DFT results

| Formula | Space group | System | Functional | Result |
|---|---|---|---|---|
| SrRhBi2 | Cmcm | (010) surface | r²SCAN+rVV10 | E_vac − E_F 2.75 eV |
| tetragonal GaPtO4 | I4_1md, no. 109 | - | r²SCAN, with independent particles | Im(ñ) of the film at 365 nm 0.56; film refractive index at 365 nm 2.74 |
| Ag3VO4 | C2/c | - | r²SCAN+rVV10 | theoretical density 6.45 g/cm3; formation energy ΔE_cp relative to the most competing phases -39 meV atom⁻¹; atomization energy per atom 4.49 eV/atom |
| YInTe3 | R3m | - | r2SCAN meta-GGA | clamped-ion dielectric permittivity ε(∞) 11.12 |
| rhombohedral InY3O6 | R-3, no. 148 | - | fully quasi-harmonic phonons in HSE06 (with r²SCAN's k-mesh correction) | average linear thermal expansion coefficient at 300 K (HSE06, full QHA) 6.6 ×10⁻⁶ K⁻¹ |
| monoclinic Mo13Ti3 | C2/m, no. 12 | - | r²SCAN+rVV10 | magnetic moment 0.00 μB/atom |
| hexagonal SnZnSr | P6_3/mmc, no. 194 | - | r²SCAN, with independent particles | Im(ñ) of the film at 365 nm 2.53; film refractive index at 365 nm 2.47 |
| orthorhombic Cr2B | Fddd, no. 70 | - | GGA-PBEsol | modulus of elasticity in shear 198 GPa; elastic modulus (E) 492 GPa |
| Na2ZnSiO4 | Pc | - | r2SCAN meta-GGA | largest principal value of the r2SCAN BTE lattice thermal conductivity tensor at 300 K 6.73 W/m-K |
| hexagonal Co12Ho2Si7 | P-6, no. 174 | - | r2SCAN meta-GGA | formation energy -0.48 eV/atom |
| La3Pd2Sn3 | Cmcm | - | r2SCAN meta-GGA | formation energy -0.96 eV/atom |
| CrP2O7 | P21 | - | r2SCAN meta-GGA | frequency of the lowest-lying optic mode at the zone centre 75 cm⁻¹ |